According to optB88-vdW//rev-vdW-DF2, the reaction Al(C2H5)2(Cp)* → Al(C2H5)(Cp)* + C2H5* on Al/Ru-terminated RuAl(110) (remark: this method puts whole depositions too far uphill; an adsorbate's ring lies on the surface, and has nearly left its metal) has a surface reaction energy ΔE, each adsorbate in its own cell of -0.15 eV.
According to RPBE//r2SCAN+rVV10, the etch step (*Ge)GeH2Cl → *GeH + GeHCl(g) (GeHCl leaving) on H-terminated Ge(111) (one H per surface Ge atom) (periodic slab with a lateral area of 1.25 nm²) (remark: r2SCAN+rVV10 missed its lab check on desorption) has a reaction energy to separated products of 1.06 eV.
At the rev-vdW-DF2 level, NH3_ads + O_ads → NH2_ads + OH_ads on mixed Si/Ti-terminated C54-TiSi2(131) (a < b < c) (remark: not checked against measurements) shows a surface reaction energy ΔE, each adsorbate in its own cell of 0.73 eV.
At the rev-vdW-DF2//r2SCAN+rVV10 level, the reaction OH* + AcOH → OAc* + H2O (surface group's replacement) on hydroxyl-terminated hexagonal La2O3(0001) with a surface OH density of 10.0 nm⁻² (1.20 nm² slab cell) (remark: not checked against measurements; the product isn't quite the equation's) shows an energy change on going from the separated reactants to the separated products of -0.71 eV, a pre-desorption reaction energy, from separated reactants to adsorbed products of -1.12 eV and a desorption energy of the gaseous product of 0.41 eV.
According to r2SCAN+rVV10//rev-vdW-DF2, CH3CH2OH* dissociation into CH3CH2O* + H* on the Ru(0001) surface at an acac coverage of 2.5 nm⁻² (1.59 nm² cell, acac: acetylacetonate) (remark: not checked against measurements; an adsorbed state may be short-lived) has a surface reaction energy ΔE, each adsorbate in its own cell of -0.21 eV.
According to r2SCAN on r2SCAN+rVV10 geometries, the reaction La-O + H2 → La-H + H-O of one molecule with one La-O bond in amorphous La2Si2O7 network (averaged over 3 representative bonds) (remark: the same calculation in r2SCAN+rVV10 missed its lab check on reaction energies; a learned potential made the glass; the search is unsure in glasses with a metal; many such bonds gave no path; at some sites the attacked bond doesn't fully break) has an E(product) − E(empty glass) − E(free molecule) of 1.74 eV.
According to r2SCAN+rVV10//rev-vdW-DF2, SiClI3(ads) → SiI3(ads) + Cl(ads) on tetragonal MoSi2(110) (Mo/Si termination) (remark: not checked against measurements) has a surface reaction energy ΔE, each adsorbate in its own cell of -0.53 eV.
According to r2SCAN+rVV10, the reaction P-O + H2S → P-SH + H-O of one molecule with one P-O bond in borophosphosilicate glass with three B and two P to 14 Si (modelled as Si28B6P4O75) (at one 1.57 Å bond picked as typical, with the attacked P bonded to 4 O, and the leaving O to 1 P and 1 Si at an angle of 123° to the bond) (remark: this method missed its lab check on reaction energies; the glass is a bond-switching model) has an E(product) − E(empty glass) − E(free molecule) of 0.60 eV.
At the RPBE//r2SCAN+rVV10 level, the reaction F* + H* → HF(g) (recombinative desorption) at facing atoms of two dimer rows (Ge-F and Ge-H) on otherwise clean Si(001)-2×1 (2.36 nm² cell) (remark: not checked against measurements; a state with two lone dangling bonds may have a lower, spin-polarized form) shows a reaction energy to the separated products of 0.72 eV, a reaction energy to the adsorbed products, before desorption of 0.62 eV and a desorption energy of the gaseous product of 0.10 eV.
According to rev-vdW-DF2 on r2SCAN+rVV10 geometries, the reaction Ga-O + CH3OH → Ga-OCH3 + H-O of one molecule with one Ga-O bond in amorphous InGaZnO4 (at one 1.86 Å bond picked as typical, with the attacked Ga bonded to 5 O, and the leaving O to 2 Ga, 1 In and 1 Zn at angles of 91°, 100° and 158° to the bond) (remark: the same calculation in r2SCAN+rVV10 missed its lab check on reaction energies; a learned potential made the glass; other bonds change too; the search is unsure in glasses with a metal; the attacked bond doesn't fully break; includes a lasting rearrangement of the glass) has an E(product) − E(empty glass) − E(free molecule) of 2.12 eV.
According to rev-vdW-DF2, the reaction ZrCp2Cl2* → ZrCpCl2* + (Cp)* on Al-terminated D023-ZrAl3(110) (remark: this method puts whole depositions too far uphill) has a surface reaction energy ΔE, each adsorbate in its own cell of -0.59 eV.
According to rev-vdW-DF2, CHCO* → CHC* + O* on Ir(100) (remark: not checked against measurements) has a surface reaction energy ΔE, each adsorbate in its own cell of -0.01 eV.
At the PBE0-D3(BJ) on r2SCAN+rVV10 geometries level, the reaction Si-C + HBr → Si-Br + H-C of one molecule with one Si-C bond in organosilicate glass (SiCOH) with CH2 as a quarter of its bridges (modelled as Si32C16O48H32) (lowest found in a search over such bonds) (remark: the same calculation in r2SCAN+rVV10 missed its lab check on reaction energies; the glass is a bond-switching model) shows an E(product) − E(empty glass) − E(free molecule) of -1.20 eV.
According to optB88-vdW//rev-vdW-DF2, the reaction CH3N(CH3)CH2CH2* → CH3N(CH3)CHCH2* + H* on Al-terminated Ni2Al3(10-11) (remark: not checked against measurements) has a surface reaction energy ΔE, each adsorbate in its own cell of -0.12 eV.
At the r2SCAN+rVV10//rev-vdW-DF2 level, the surface step AlH(CH3)2* → AlH(CH3)* + CH3* on Al-terminated θ-CuAl2(001) with a preadsorbed dmap coverage of 2.2 nm⁻² (1.83 nm² cell, dmap: 1-dimethylamino-2-propoxide) (remark: this method puts whole depositions too far uphill; the layer rearranges into a higher form than its reference, and a lower one may exist; the surface itself rearranges) shows a surface reaction energy ΔE, each adsorbate in its own cell of -0.30 eV.
At the RPBE//rev-vdW-DF2 level, the transfer of one H atom from adsorbed Cp to the Si-terminated Mo5Si3(110) surface to leave adsorbed cyclo[CCHCHCHCH] (remark: not checked against measurements) shows a surface reaction energy ΔE, each adsorbate in its own cell of -0.31 eV.